1. orthorhombic V2NbTa2 (Amm2): LDA (remark: doubtful: it includes the strain energy of another functional's geometry) ΔE_mix vs. I4/mmm Ta3V2 and I4/mmm Nb3V2 3.070 meV per atom